When tetragonal CaGaLiP₂ (space group I4̄m2, no. 119) is calculated with RPBE, the volume is 19.6 A^3/atom.